| Crystal | Symmetry | Functional | Mean distance from the Na site to its 3 nearest neighbours [Å] |
|---|---|---|---|
| NaInAs | C2/m | GGA-PBEsol | 3.044 |